First-principles data

At the DFT (r2SCAN) level, the Pt-Cu compound Pt3Cu7 (P-1) shows a unit cell dimension a of 3.751 angstrom, a unit cell dimension b of 5.217 angstrom and a c-axis length of 6.936 angstrom.
At the rev-vdW-DF2 level, Cu_Mg× (next to 5 Cu and 3 Ir) in Mg-Ir-Cu compound Mg3IrCu2 (P-3m1) (48 atoms/cell) shows an electronic density of states near the Fermi level (within about 0.4 eV) of 0.324 states/eV per atom.
According to PET-OMat-S (machine-learned potential), In3AlN2P2 (Pm) has a V/N of 21.3 A^3/atom.
At the rVV10 level, Al substituting for Sn in ZrSnS2Se2 (P-1) (1 in 4) shows a substitution energy of -0.77 eV.
At the DFT (PBEsol) level, He_i× in mercury thallium tin iodide HgTl2SnI4 (C2/m) (24-atom supercell, referenced to the pure elements) shows a formation energy E_f of 0.35 eV.
According to SevenNet-l3i5 (machine-learned potential), H_O (site 4 of 4) in Ba2ZnSi2O7 (C2/c) (substitution level 1/14) has a substitution energy of 5.13 eV.
According to DFT (PBEsol), v_Ca× (20-fold site) in Ca-Cu-Ga compound Ca3Cu7Ga2 (C2/m) (36-atom supercell, referenced to the pure elements) has a formation energy E_f of 1.67 eV.
According to DFT (PBEsol), Ge substituting for In in YSc2InN4 (Cmmm) (1 in 6) (remark: doubtful) has a substitution energy of 0.46 eV.